Within r2SCAN meta-GGA, Ba20Ru11IrO48 (space group Pm) is found to have an other spins edge below the valence band top of 0.01 eV and an other spins edge above the conduction band bottom of 0.06 eV.